Compound & Symmetry & Case & Functional & Result \\
\hline
Y2NCl3 & Pbcn & neutral chlorine vacancy (3-fold site), 24-atom supercell, referenced to the pure elements & DFT (r2SCAN) & defect formation energy 4.6 eV \\
ThLi2K2S4 & C2/m & (010)-oriented surface, thickness t = 6.2 Å & DFT (r2SCAN) & ionisation energy 3.2 eV \\